DFT results

PBE gives ordered MnSe<sub>0.5</sub>Te<sub>0.5</sub> [P-6m2] (+1% isotropic strain within the (11-20) plane) a magnetic moment of 0.0 Bohr magnetons per atom.
PBEsol predicts that ZnCo<sub>3</sub>F<sub>8</sub> [P2/m] (uniaxially strained by +3% along [010], zero transverse strain) has a maximum local spin moment of 2.632 Bohr magnetons.
r2SCAN predicts that cubic perovskite CaHfO3 [Pm-3m] (at 3 GPa) has a V/N of 13 Å^3/atom.
AM05 gives Pt<sub>2</sub>TiSc [Amm2] a N(E) within ~0.2 eV of E<sub>F</sub> of 0.777 states/eV per atom and a mean magnitude of the group velocity on the Fermi surface of 3.186 10⁵ m/s.
B3LYP predicts that HfSr<sub>2</sub>GeO<sub>6</sub> [Fm-3m] has a calculated E<sub>gap</sub> of 6.8 eV.
PBEsol predicts that In5AlP6 [P-4m2] has a lattice constant a of 4.109 Å, a c lattice constant of 17.40 Å, a calculated density of 4.449 g/cc and a mean NN distance of 2.503 Å.
GFN1-xTB (tight binding) predicts that NbMoSe4 [P-6m2] (remark: doubtful: it relaxed to a cell whose proportions differ from the given one's by over 8%) has a calculated E<sub>gap</sub> of 0.0 eV.
r2SCAN predicts that a sheet of WSSe (ε<sub>biax</sub> = -2% in plane) has a harmonic average of the effective mass of holes over crystal directions of 0.466 m0, a strain energy per atom of 13.91 meV/atom and an avg. in-plane σ<sub>2D</sub> (tension > 0) of -3.739 N/m.